compound	space group	theory	magnetic moment per atom [Bohr magnetons per atom]
Ti3Si	I-4	DFT-r2SCAN	0.00